Calculated properties

Calculations on CaF2-type NiSi2 (110) on B1 ErAs (100) with r2SCAN+rVV10 yield a separation work of 1.12 J/m^2, a smallest cross-interface atomic separation of 2.66 angstrom and a contact potential Vc of 0.56 eV.
Calculations on tetragonal Zr3GeO8 (001) on fcc Cu (100) with r2SCAN+rVV10 (remark: this method missed its lab check) yield an out-of-plane static dielectric constant of the film of 15.7.
Calculations on P6/mmm YSi2(11-20) on Pnma YF3(101) with r2SCAN+rVV10 yield a smallest cross-interface atomic separation of 2.26 angstrom and an interface dipole potential step ΔV of 0.55 eV.
Calculations on hexagonal NbN (10-10) on rhombohedral RbErO2 (0001) with r2SCAN+rVV10 yield a smallest cross-interface atomic separation of 3.25 angstrom and an interface dipole potential step ΔV of 4.11 eV.